DFT results

We ran HSE06+D3 on WTe<sub>2</sub> (R3m) and found that its electronic permittivity is 15.22, its lowest optical vibration at Γ is 134 cm⁻¹ and its highest vibration at Γ, with the longitudinal shift is 262 cm⁻¹. When CsVB<sub>2</sub>O<sub>6</sub> (Cc) is calculated with r2SCAN, the electronic permittivity is 3.24, the lowest optical vibration at Γ is 36 cm⁻¹ and the highest vibration at Γ, with the longitudinal shift is 1478 cm⁻¹. When KSc2F7 (Cmmm) is calculated with r2SCAN, the electronic permittivity is 2.29, the lowest optical vibration at Γ is 84 cm⁻¹, the highest vibration at Γ, with the longitudinal shift is 651 cm⁻¹ and the mean frequency of the polar vibrations is 134 cm⁻¹. We ran PBEsol on Sc2WO6 (P212121) and found that its electronic permittivity is 5.44, its lowest optical vibration at Γ is 61 cm⁻¹, its highest vibration at Γ, with the longitudinal shift is 847 cm⁻¹ and its mean frequency of the polar vibrations is 171 cm⁻¹. When LuGaF<sub>6</sub> (R-3) is calculated with r2SCAN, the electronic permittivity is 2.11, the lowest optical vibration at Γ is 100 cm⁻¹ and the highest vibration at Γ, with the longitudinal shift is 635 cm⁻¹. We ran r2SCAN on RbTi<sub>2</sub>F<sub>9</sub> (C2/c) and found that its electronic permittivity is 2.21, its lowest optical vibration at Γ is 17 cm⁻¹, its highest vibration at Γ, with the longitudinal shift is 759 cm⁻¹, its lowest polar vibration is 51 cm⁻¹ and its static birefringence is 0.42. We ran r2SCAN on Pt3P2S8 (P-3m1) and found that its electronic permittivity is 5.96. We ran r2SCAN on BaGeSe3 (Cmc21) and found that its electronic permittivity is 6.65. We ran r2SCAN on WOBr<sub>3</sub> (C2/m) and found that its electronic permittivity is 5.68, its lowest optical vibration is 23 cm⁻¹, its highest vibration at Γ, with the longitudinal shift is 746 cm⁻¹, its largest principal refractive index is 2.69 and its largest principal Born charge of W is 11.49 e. We ran r2SCAN on LiScS<sub>2</sub> (R-3m) and found that its electronic permittivity is 6.16, its lowest optical vibration at Γ is 180 cm⁻¹, its highest vibration at Γ, with the longitudinal shift is 404 cm⁻¹, its lowest polar vibration is 180 cm⁻¹ and its static birefringence is 0.72. We ran HSE06 on CuBO<sub>2</sub> (R-3m) and found that its electronic permittivity is 6.53, its lowest optical vibration at Γ is -319 cm⁻¹ and its highest vibration at Γ, with the longitudinal shift is 1129 cm⁻¹. When CaBiO<sub>2</sub>I (Cmcm) is calculated with HSE06, the electronic permittivity is 4.56, the lowest optical vibration at Γ is 47 cm⁻¹ and the highest vibration at Γ, with the longitudinal shift is 585 cm⁻¹. We ran r2SCAN on LaBiNb<sub>2</sub>O<sub>8</sub> (C2) and found that its electronic permittivity is 5.28, its lowest optical vibration at Γ is 70 cm⁻¹, its highest vibration at Γ, with the longitudinal shift is 803 cm⁻¹ and its mean frequency of the polar vibrations is 97 cm⁻¹. We ran r2SCAN on LaCuOTe (P4/nmm) and found that its electronic permittivity is 8.01, its lowest optical vibration at Γ is 18 cm⁻¹, its highest vibration at Γ, with the longitudinal shift is 511 cm⁻¹ and its mean frequency of the polar vibrations is 114 cm⁻¹. We ran r2SCAN on Ca7Mg5Te4O24 (R3) and found that its electronic permittivity is 3.42, its lowest optical vibration at Γ is 65 cm⁻¹, its highest vibration at Γ, with the longitudinal shift is 783 cm⁻¹ and its mean frequency of the polar vibrations is 165 cm⁻¹. When Ca<sub>2</sub>Pb<sub>7</sub>F<sub>18</sub> (P4<sub>2</sub>/mnm) is calculated with PBEsol, the electronic permittivity is 3.19, the lowest optical vibration at Γ is 42 cm⁻¹ and the highest vibration at Γ, with the longitudinal shift is 355 cm⁻¹. We ran r2SCAN on LiHgSbS<sub>3</sub> (Cc) and found that its electronic permittivity is 7.63. We ran r2SCAN on KNa<sub>3</sub>Cl<sub>4</sub> (Pm-3m) and found that its electronic permittivity is 2.38. We ran r2SCAN on Ba<sub>2</sub>OBr<sub>2</sub> (Ibam) and found that its electronic permittivity is 3.25, its lowest optical vibration at Γ is 58 cm⁻¹, its highest vibration at Γ, with the longitudinal shift is 408 cm⁻¹ and its mean frequency of the polar vibrations is 87 cm⁻¹. We ran r2SCAN on RbCdBr<sub>3</sub> (Pnma) and found that its electronic permittivity is 3.41. We ran HSE06 on Mg(IO<sub>3</sub>)<sub>2</sub> (P2<sub>1</sub>) and found that its electronic permittivity is 3.12, its lowest optical vibration at Γ is 52 cm⁻¹ and its highest vibration at Γ, with the longitudinal shift is 886 cm⁻¹. We ran r2SCAN on scheelite-type NaBiW<sub>2</sub>O<sub>8</sub> (I-4) and found that its electronic permittivity is 4.46, its lowest optical vibration at Γ is 63 cm⁻¹, its highest vibration at Γ, with the longitudinal shift is 917 cm⁻¹ and its mean frequency of the polar vibrations is 77 cm⁻¹. When Li<sub>2</sub>ZrTeO<sub>6</sub> (R3) is calculated with r2SCAN, the electronic permittivity is 3.97, the lowest optical vibration at Γ is 178 cm⁻¹ and the highest vibration at Γ, with the longitudinal shift is 831 cm⁻¹. We ran r2SCAN on YMg<sub>3</sub>Al<sub>5</sub>Si<sub>3</sub>N<sub>12</sub> (P1) and found that its electronic permittivity is 4.38, its lowest optical vibration at Γ is 125 cm⁻¹, its highest vibration at Γ, with the longitudinal shift is 1028 cm⁻¹ and its mean frequency of the polar vibrations is 385 cm⁻¹.